Simulation summary

## Sn2SSe3, sheet
PBE results
remark: doubtful
EA: 5.2 eV

## ordered Ga₀.₂Al₀.₈P (Imm2), +0.5% uniaxial strain along [010]
PBE results
remark: doubtful
m_e*: 0.34 mₑ